Simulation summary

At the PBEsol+DMFT level, the (100) surface of Fe2PdAl2B2 [Cmmm] (4.3 Å film) shows a highest long-lived on-site d-electron moment in the paramagnetic (PM) phase of 1.259 Bohr magnetons, a largest instantaneous d-shell moment m_inst of 2.058 Bohr magnetons and a quasiparticle mass enhancement of 2.675.
According to PBEsol+DMFT, Se-site Cl in NbMoS₃Se [P1] (on 1 of 6 sublattice sites) has a highest long-lived on-site d-electron moment in the paramagnetic (PM) phase of 0.172 Bohr magnetons and a largest instantaneous d-shell moment m_inst of 1.759 Bohr magnetons.
At the PBEsol+DMFT level, Zr3Pd3NiAs4 [Pm] shows a highest long-lived on-site d-electron moment in the paramagnetic (PM) phase of 0.014 Bohr magnetons and a largest instantaneous d-shell moment m_inst of 0.990 Bohr magnetons.
According to PBEsol+DMFT, Nb₃Hf₂VGeSi₂ [Amm2] has a highest long-lived on-site d-electron moment in the paramagnetic (PM) phase of 0.356 Bohr magnetons, a largest instantaneous d-shell moment m_inst of 1.874 Bohr magnetons and a quasiparticle mass enhancement of 1.154.
At the PBEsol+DMFT level, MnCr₂WO₈(100) [Cmmm] (9.5 Å slab) (remark: not the ground state) shows a highest long-lived on-site d-electron moment in the paramagnetic (PM) phase of 3.908 Bohr magnetons and a largest instantaneous d-shell moment m_inst of 3.974 Bohr magnetons.
According to PBEsol+DMFT, ScNi₄As₂ [P4₂/mnm] has a highest long-lived on-site d-electron moment in the paramagnetic (PM) phase of 0.077 Bohr magnetons, a largest instantaneous d-shell moment m_inst of 0.994 Bohr magnetons and a quasiparticle mass enhancement of 1.376.
At the PBEsol+DMFT level, CoPt₆Ni₅ [Cmmm] shows a highest long-lived on-site d-electron moment in the paramagnetic (PM) phase of 1.360 Bohr magnetons, a largest instantaneous d-shell moment m_inst of 1.826 Bohr magnetons and a quasiparticle mass enhancement of 1.876.
At the PBEsol+DMFT level, ZnCuMo₂O₈ [P-1] shows a highest long-lived on-site d-electron moment in the paramagnetic (PM) phase of 0.810 Bohr magnetons and a largest instantaneous d-shell moment m_inst of 0.931 Bohr magnetons.
According to PBEsol+DMFT, LaRhP(11-20) [P6₃/mmc] (4.1 Å slab) has a highest long-lived on-site d-electron moment in the paramagnetic (PM) phase of 0.177 Bohr magnetons, a largest instantaneous d-shell moment m_inst of 1.192 Bohr magnetons and a quasiparticle mass enhancement of 1.126.
According to PBEsol+DMFT, Mn substituting for Zn in LiNbO3-type ZnTiO3 [R3c] (12.5% Mn) has a highest long-lived on-site d-electron moment in the paramagnetic (PM) phase of 4.775 Bohr magnetons and a largest instantaneous d-shell moment m_inst of 4.798 Bohr magnetons.
At the PBEsol+DMFT level, C substituting for Si in Ni2SiO4 [Fd-3m] (1 in 4) shows a highest long-lived on-site d-electron moment in the paramagnetic (PM) phase of 1.875 Bohr magnetons and a largest instantaneous d-shell moment m_inst of 1.909 Bohr magnetons.
At the PBEsol+DMFT level, Ga substituting for Si in YMn2Si2 [I4/mmm] (5.56% Ga) shows a highest long-lived on-site d-electron moment in the paramagnetic (PM) phase of 2.022 Bohr magnetons and a largest instantaneous d-shell moment m_inst of 2.659 Bohr magnetons.